Calculated properties

| crystal | space group | theory | result |
|---|---|---|---|
| Y₂NiRuAl | No. 44 | r2SCAN | n(Al 3p) per atom summed over filled states 2.2; mean energy of the filled aluminum 3p states measured from the Fermi level -2.81 eV |
| BaVAs₂O₈ | No. 14 | r2SCAN+U | B/G 1.97; longitudinal acoustic velocity 4.24 km/s; transverse sound velocity 2.33 km/s; average speed of sound 2.60 km/s; T_Debye 320 K; minimum lattice thermal conductivity κ_min 0.84 W/(m·K) |
| CsSbH₂Br₈ | No. 2 | r2SCAN+rVV10 | formation energy from the elements -0.68 eV atom⁻¹ |
| ThReBr | No. 164 | r2SCAN+rVV10 | formation energy from the elements -0.92 eV atom⁻¹ |
| SrCu₂Sn | No. 166 | r2SCAN | reflectance at a wavelength of 450 nm 40 %; reflectance at a wavelength of 550 nm 58 %; reflectance at a wavelength of 633 nm 64 %; reflectance at a wavelength of 650 nm 65 % |
| Na4SrSb2 | R-3m | r2SCAN+rVV10 shifted to the HSE06 gap | long-wavelength refractive index 2.85; optical permittivity ε_opt 8.13; real part of the complex refractive index at 589 nm 3.68; long-wavelength birefringence 0.034; birefringence at 589 nm 0.008; absorption threshold for vertical transitions at α = 1 μm⁻¹ 1.47 eV |
| Ba₂Sr₆PdPt | No. 225 | r2SCAN | density of states at the Fermi level 0.57 per eV per atom |
| Ce₂WMoN₆ | No. 14 | r2SCAN | ε2^inter(3 eV) 11; ε2^inter(5 eV) 7.1 |
| C₁₀H₁₄BrN₃O₂ | No. 9 | HSE06 | calculated minimum vertical gap between the valence and conduction bands 3.61 eV; calculated band-gap energy (incl. SOC) 3.56 eV |
| Hf4GeAs7 | Pm | r2SCAN | average QTAIM atomic volume of Hf 13.5 Å3; average QTAIM atomic volume of Ge 18.0 Å3; average QTAIM atomic volume of As 21.7 Å3 |
| ZrTiPdAu | No. 99 | r2SCAN | DOS(EF) (with SOC) 0.53 per eV per atom |
| LaAgPb | P63mc | r2SCAN | cell volume per atom 27.6 Å^3/atom |
| AuNpO2(TeO3)2 | C2/m | r2SCAN+rVV10 shifted to the HSE06 gap | long-wavelength refractive index 2.33; optical permittivity ε_opt 5.43; real part of the complex refractive index at 589 nm 2.47; long-wavelength birefringence 0.223; birefringence at 589 nm 0.247; absorption threshold for vertical transitions at α = 1 μm⁻¹ 1.55 eV |
| Ti₂Rh₃In₂ | No. 166 | r2SCAN | ε2^inter(0.5 eV) 33; ε2^inter(0.75 eV) 31; ε2^inter(1 eV) 25; ε2^inter(1.25 eV) 22; ε2^inter(1.5 eV) 20; ε2^inter(2 eV) 18 |
| Sc₄CS | No. 12 | r2SCAN | Sc 3d PDOS at EF (states/eV/Sc atom) 0.76; C 2p PDOS at EF (states/eV/C atom) 0.077; S 3p PDOS at EF (states/eV/S atom) 0.036 |
| Fr2UF7 | C2/c | r2SCAN+U | energy above hull (E_hull) 0.0 meV/atom; calculated density 7.06 g/cm^3 |
| Ti4NiRu | P4/mmm | r2SCAN | Ti 3d PDOS at EF (states/eV/Ti atom) 0.76; Ni 3d PDOS at EF (states/eV/Ni atom) 0.43; Ru 4d PDOS at EF (states/eV/Ru atom) 0.30 |
| Ag4In2Ga5 | Immm | r2SCAN | average QTAIM atomic volume of Ag 19.6 Å3; average QTAIM atomic volume of In 22.3 Å3; average QTAIM atomic volume of Ga 17.9 Å3 |
| LiCu₃TiSe₄ | No. 215 | r2SCAN | formation energy from the elements -0.83 eV atom⁻¹ |
| K2NaInCl6 | P21/c | r2SCAN+rVV10 | hole effective mass at 2° from the c axis 6.4 m0; hole mass along the b-axis 16 m0; mh at 2° to the (100) plane normal 17 m0 |
| La₃PdPt₂Pb₃ | No. 189 | r2SCAN | average QTAIM atomic volume of La 22.2 Å3; average QTAIM atomic volume of Pd 21.2 Å3; average QTAIM atomic volume of Pt 28.4 Å3; average QTAIM atomic volume of Pb 26.9 Å3 |
| Fe₃Co | No. 2 | r2SCAN | 45 component of the elastic stiffness tensor in Voigt notation -4.0 GPa; 46 component of the elastic stiffness tensor in Voigt notation -15.6 GPa; 56 component of the elastic stiffness tensor in Voigt notation 1.4 GPa |
| Ag₆SeCl₁₂ | No. 148 | r2SCAN+rVV10 | density of states at the Fermi level 0.38 per eV per atom |
| Mg6Bi2AsN | Fm-3m | HSE06 | calculated minimum vertical gap between the valence and conduction bands 0.75 eV; calculated band-gap energy (incl. SOC) 0.33 eV; calculated minimum direct band gap with spin-orbit coupling 0.33 eV |